* 4H-SiC [P63mc], vanadium (V, which isn't a vacancy) on Si's site next to interstitial C, 4H polytype, charge -1, on the Si site with 4 C at 1.88 to 1.89 Å and the C site with 4 Si at 1.89 Å: r2SCAN (remark: such values missed their lab check) defect-induced change in the 1s binding energy of one carbon atom 0.8 Å from the center of the defect (initial-state model, relative to the perfect crystal) -0.90 eV, initial-state ΔEB(C 1s) w.r.t. perfect crystal (avg. of 3 atoms at r = 2.2 Å from defect center, lower-valued of 2 site types at this r) -1.21 eV, initial-state ΔEB(C 1s) w.r.t. perfect crystal (one atom at r = 2.2 Å from defect center, higher-valued of 2 site types at this r) -0.69 eV, initial-state ΔEB(Si 2p) w.r.t. perfect crystal (avg. of 3 atoms at r = 3.1 Å from defect center, lower-valued of 2 site types at this r) -0.46 eV, initial-state Si 2p core-level binding energy shift relative to the pristine crystal, averaged over 3 atoms at 3.1 Å from the defect center (higher value of 2 inequivalent site types at that distance) -0.36 eV, defect-induced change in the 1s binding energy of one carbon atom 3.3 Å from the center of the defect (initial-state model, relative to the perfect crystal) 0.12 eV